crystal & symmetry & case & functional & remark & highest stable charge [e] & lowest stable charge [e] \\
\hline
hafnia & Pca2₁, No. 29 & P_Hf defect & DD-RSH-CAM & this method missed its lab check & 1 & -1 \\